DFT results

A Fe-for-Si substitution in 4H-silicon carbide (4H polytype, charge +1, spin 3/2, on the hexagonal site of Si, about C3v symmetry, nucleus: Fe with 4 C at 1.94 to 1.95 Å, part of the defect and with the most spin) was studied in HSE06 (remark: the ground state is unsure), where its Voronoi spin population of the atom equals 3.291 electrons, its net s-electron spin within the atom's projector augmented-wave sphere equals 0.024 electrons, its p contribution to the site's PAW-sphere spin magnetisation equals 0.038 electrons and its integrated d spin density inside the atomic PAW sphere equals 3.120 electrons.
Vanadium at an interstitial site in diamond cubic silicon (Fd-3m, No. 227) (charge +2, spin 3/2, about Td symmetry, nucleus: Si with 4 Si at 2.36 to 2.42 Å and 1 V at 2.76 Å, 2.76 Å from the atom with the most spin, mean of 6 alike) was studied in r2SCAN on HSE06 geometries, where its Voronoi spin population of the atom equals 0.073 electrons.
Interstitial Ni in monoclinic HfO2 (P21/c) (charge +1, spin 1/2, about Ci symmetry, nucleus: Hf with 7 O at 2.08 to 2.24 Å and 1 Ni at 2.48 Å, 2.48 Å from the atom with the most spin, mean of 2 alike) was studied in HSE06, where its Voronoi spin population of the atom equals -0.013 electrons, its p contribution to the site's PAW-sphere spin magnetisation equals -0.001 electrons and its integrated d spin density inside the atomic PAW sphere equals -0.011 electrons.